Computed values

MgZn2S2Te [P3m1], neutral Mg vacancy, 54-atom cell, from the pure elements; r2SCAN meta-GGA; defect formation energy: 4.47 eV
Hf3Rh2NiInAl2 [Cm], neutral antisite Hf on the Al sublattice, 27-atom cell, from the pure elements; HSE06 hybrid DFT (remark: doubtful: it includes the strain energy of another functional's geometry); defect formation energy: 1.44 eV
Hg2Zn5Te7 [R3m], neutral interstitial Te, 42-atom cell, from the pure elements; r2SCAN meta-GGA; defect formation energy: 2.16 eV
Mn2Co3Ga [P-3m1], neutral Co-on-Ga antisite, 36-atom cell, from the pure elements; SOGGA (remark: doubtful: it includes the strain energy of another functional's geometry); defect formation energy: 1.63 eV